monoclinic Hf2S5Se3Sn2 in Cm was studied in vdW-DF-cx (remark: doubtful: it includes the strain energy of another functional's geometry), where its enthalpy of formation equals -1.09 eV per atom. Within PBE, the B_C defect in orthorhombic CCsNS in Pnma (sublattice concentration 1/8) is found to have a calculated maximum bandgap in the neighbourhood of the Fermi energy of 3.789 eV and a calculated E_gap (HOMO-LUMO) of 0.267 eV. Within r²SCAN, the (010) facet of monoclinic ordered Si0.5Sn0.5 in Cm (H-capped slab of thickness 4.2 Å) is found to have an ionization potential (IP) of 5.09 eV. Within PBE, the (110) facet of L10 PtZn (8.1-Å-thick slab) is found to have a surface energy γ of 1.52 J/m^2. The B_i^{×} defect in C11b Si2W (27-atom supercell) was studied in PBEsol, where its maximum host-atom displacement equals 0.248 angstrom. Within PBE, the (010) facet of monoclinic Al2GaN4Sc in Cm (6.5-Å-thick slab) is found to have a surface energy γ of 1.55 J/m^2. The (010) facet of FeB-type PtY in Pnma (4.5-Å-thick slab) was studied in PBEsol, where its calculated band gap equals 0.00 eV. trigonal Nb2SSe3Te4W2 in P3m1 was studied in rVV10 (remark: doubtful: the average over energy may be far from the value at the Fermi level itself, and can even change the other way), where its D(E) averaged from about 0.4 eV below to about 0.4 eV above EF equals 0.459 states/eV per atom. hexagonal Ag3As2Ca3P in P-62m was studied in PBE, where its enthalpy of formation equals -0.78 eV per atom. Within PBEsol, rhombohedral AlGa2O6Ti in R3 is found to have a mean atomic volume of 9.7 A^3/atom. Within EAM (force field), Ni in Fm-3m is found to have a bulk modulus of 181 GPa. As measured, Ni (Fm-3m) has a bulk modulus of 190 GPa (fcc). The N_O defect (1-fold site) in tetragonal MoO5V in P4/n (doped with 10% nitrogen) was studied in r²SCAN (remark: doubtful: the cell's symmetry or starting geometry may have kept it from a lower structure), where its a equals 6.681 angstrom, its lattice parameter c equals 4.285 angstrom and its per-atom volume change ΔV/V0 equals 3.836 %. trigonal NNbTa in P31m was studied in LAK, where its D(E) averaged from about 0.4 eV below to about 0.4 eV above EF equals 0.350 states/eV per atom. Within PBEsol, the (10-10) facet of 2H-CSi (H-capped slab of thickness 13.3 Å) is found to have an electron affinity (EA) of 2.48 eV. The S_O defect (site 2 of 3) in orthorhombic ordered Zr0.25Ti0.75O2 in C222 (sublattice concentration 1/24) was studied in PBEsol0, where its calculated maximum bandgap in the neighbourhood of the Fermi energy equals 3.950 eV and its calculated E_gap (HOMO-LUMO) equals 3.950 eV. A (110)-oriented film of PdSn4 (thickness ≈ 8 Å, Pb substituted for the outermost Sn) was studied in PBEsol, where its D(E) averaged from about 0.2 eV below to about 0.2 eV above EF equals 0.449 states/eV per atom.